Computed values

Calculations on Cd incorporated on the In sublattice in Mg$_{2}$Ni$_{3}$In$_{3}$ (space group P6$_{3}$/mcm) (1 in 12) with mBEEF (remark: doubtful: it includes the strain energy of another functional's geometry) yield a ΔE$_{sub}$ of 0.56 eV.
Calculations on As substituting for Al in MgAl2O4 (space group Cmcm) (1 in 20) with r²SCAN+rVV10 yield a ΔE$_{sub}$ of 7.53 eV.
With PET-MAD-S 1.6 (machine-learned potential), we obtain for Ga incorporated on the Ge sublattice in IrGe$_{2}$ (space group Fm$\bar{3}$m) (1 in 16) a ΔE$_{sub}$ of -0.33 eV.
Calculations on Br incorporated on the S sublattice in orthorhombic SnS (space group Pnma) (1 in 16) with r2SCAN yield a ΔE$_{sub}$ of 0.66 eV.
With r2SCAN, we obtain for Pd incorporated on the Zn sublattice in chalcopyrite ZnSnAs$_{2}$ (space group I$\bar{4}$2d) (1 in 8) (remark: doubtful) a ΔE$_{sub}$ of 1.05 eV.
With optB88-vdW, we obtain for Sb substituting for Sn (site 4 of 4) in Sn4S6SeTe (space group P3m1) (1 in 16) (remark: doubtful: it includes the strain energy of another functional's geometry) a ΔE$_{sub}$ of 0.81 eV.
With LDA, we obtain for Ta incorporated on the W sublattice (next to 6 Mo and 2 W) in W$_{2}$Mo (space group C2/m) (1 in 16) (remark: doubtful: it includes the strain energy of another functional's geometry) a ΔE$_{sub}$ of -0.55 eV.
With r2SCAN, we obtain for S incorporated on the P sublattice in ordered InP$_{0.5}$Sb$_{0.5}$ (space group P3m1) (1 in 9) a ΔE$_{sub}$ of -0.17 eV.
With r2SCAN, we obtain for Si substituting for Ga in VNiGa (space group P-6m2) (1 in 12) a ΔE$_{sub}$ of -0.66 eV.
With BEEF-vdW, we obtain for Li incorporated on the Co sublattice in Co$_{3}$Si (space group P6$_{3}$/mmc) (1 in 18) a ΔE$_{sub}$ of 0.20 eV.
With HSE06, we obtain for Cl substituting for F (next to 1 V) in Cs2VF4 (space group I4/mmm) (1 in 20) (remark: not the ground state) a ΔE$_{sub}$ of 2.05 eV.
Calculations on Sb incorporated on the Pt sublattice (10-fold site) in Pt$_{2}$Ge (space group P31m) (1 in 18) with rev-vdW-DF2 (remark: doubtful: it includes the strain energy of another functional's geometry) yield a ΔE$_{sub}$ of 0.89 eV.
Calculations on I incorporated on the Se sublattice (next to 1 Rh and 2 Sb) in a sheet of RhSbSe$_{4}$ (1 in 24) with HSE06 (remark: doubtful: it includes the strain energy of another functional's geometry) yield a ΔE$_{sub}$ of 0.53 eV.
Calculations on Ag incorporated on the Ir sublattice in V$_{6}$IrAl (space group Pm$\bar{3}$) (1 in 4) with MS0 (remark: doubtful: it includes the strain energy of another functional's geometry) yield a ΔE$_{sub}$ of 3.19 eV.
Calculations on V substituting for S in monazite-type CaSO4 (space group P21/c) (1 in 4) with HSE06 yield a ΔE$_{sub}$ of -0.44 eV.
With PBEsol, we obtain for Y incorporated on the La sublattice in LaTiGe$_{3}$ (space group P6$_{3}$/mmc) (1 in 6) a ΔE$_{sub}$ of 0.61 eV.
Calculations on Ta substituting for Hf (site 1 of 3) in Hf5N4 (space group R-3m) (1 in 20) with HSE06 yield a ΔE$_{sub}$ of 1.69 eV.
Calculations on N incorporated on the O sublattice (site 4 of 4) in C$_{2}$HO$_{2}$ (space group P2$_{1}$/m) (1 in 16) with r²SCAN+D3(BJ) yield a ΔE$_{sub}$ of 3.76 eV.
With r2SCAN, we obtain for In incorporated on the Sn sublattice (site 3 of 4) in ordered Sn$_{0.5}$Ge$_{0.5}$Te (space group Cm) (1 in 12) a ΔE$_{sub}$ of -0.03 eV.
Calculations on Au incorporated on the Co sublattice (site 5 of 5) in IrCo$_{14}$Ni (space group P4/mmm) (1 in 28) with PBEsol yield a ΔE$_{sub}$ of 0.76 eV.
With r²SCAN+SOC, we obtain for Ca incorporated on the Ir sublattice in D019 MoIr$_{3}$ (1 in 18) (remark: doubtful: it includes the strain energy of another functional's geometry) a ΔE$_{sub}$ of 2.69 eV.
With HSE06, we obtain for Cd incorporated on the Cu sublattice in 2H-CuAlO$_{2}$ (space group P6$_{3}$/mmc) (1 in 8) (remark: doubtful: it includes the strain energy of another functional's geometry) a ΔE$_{sub}$ of 1.88 eV.
Calculations on Br incorporated on the O sublattice (6-fold site) in SrCu$_{2}$O$_{3}$ (space group Pmmn) (1 in 24) with HSE06 (remark: doubtful: it includes the strain energy of another functional's geometry) yield a ΔE$_{sub}$ of 3.02 eV.
Calculations on Hf incorporated on the vanadium sublattice in L10 VRh (1 in 16) with PBEsol yield a ΔE$_{sub}$ of -0.59 eV.
Calculations on Sb incorporated on the As sublattice in InAsS$_{3}$ (space group Pnma) (1 in 8) with r²SCAN+D4 yield a ΔE$_{sub}$ of -0.66 eV.
With HSE06, we obtain for a Fe(Mn) center in BaMnRhP₂ (space group I4̄m2, No. 119) (sublattice concentration 1/5) a ΔE$_{sub}$ of -0.67 eV.
With r2SCAN, we obtain for Cd incorporated on the Sn sublattice in alpha-PbO2-type SnO$_{2}$ (1 in 8) a ΔE$_{sub}$ of 5.81 eV.
Calculations on Br incorporated on the S sublattice (site 2 of 4) in MnSb$_{2}$S$_{4}$ (space group P$\bar{1}$) (1 in 16) with TM (remark: not the ground state; doubtful: it includes the strain energy of another functional's geometry) yield a ΔE$_{sub}$ of 0.66 eV.
With SevenNet-0 (machine-learned potential), we obtain for Se incorporated on the P sublattice (site 3 of 3) in ordered GaP$_{0.875}$As$_{0.125}$ (space group Fmm2) (1 in 14) a ΔE$_{sub}$ of -0.31 eV.
Calculations on Pb substituting for Cd in zinc-blende CdSe (space group F-43m) (1 in 16) with r²SCAN+rVV10 yield a ΔE$_{sub}$ of 0.94 eV.
Calculations on In incorporated on the Sn sublattice (next to 1 Ag and 5 Sb) in AgSn$_{5}$Sb$_{4}$ (space group Fmmm) (1 in 15) with PBEsol yield a ΔE$_{sub}$ of 0.06 eV.
Calculations on Ba incorporated on the La sublattice in SrLaRu$_{2}$Ge$_{2}$ (space group P4mm) (1 in 4) with HSE06 yield a ΔE$_{sub}$ of 0.75 eV.